## Ag–In pair (neutral atoms, isolated), lowest-energy electronic solution found, classical scattering integral over the repulsive part of the pair potential, energy as E<sub>CM</sub>
scalar-relativistic CCSD(T) results
remark: not checked against measurements
transport cross section at 100 eV: 5.41 Å²
transport cross section at 300 eV: 3.50 Å²

## an isolated pair of neutral B and Tc atoms, lowest electronic state found, classical scattering by the repulsive part of the potential, by centre-of-mass energy
scalar-relativistic LDA results
remark: not checked against measurements
transport cross section at 100 eV: 2.27 Å²
transport cross section at 300 eV: 1.32 Å²
transport cross section at 1000 eV: 0.607 Å²
transport cross section at 3000 eV: 0.262 Å²

## Cs–Pb pair (neutral atoms, isolated), lowest-energy electronic solution found, classical scattering integral over the repulsive part of the pair potential, energy as E<sub>CM</sub>
scalar-relativistic LDA results
remark: not checked against measurements
transport cross section at 100 eV: 6.45 Å²
transport cross section at 300 eV: 4.12 Å²
transport cross section at 1000 eV: 2.38 Å²
transport cross section at 3000 eV: 1.32 Å²

## an isolated pair of neutral Rb and Y atoms, lowest electronic state found, classical scattering by the repulsive part of the potential, by centre-of-mass energy
scalar-relativistic PBE0 results
remark: not checked against measurements
transport cross section at 100 eV: 5.21 Å²
transport cross section at 300 eV: 3.11 Å²
transport cross section at 1000 eV: 1.59 Å²
transport cross section at 3000 eV: 0.830 Å²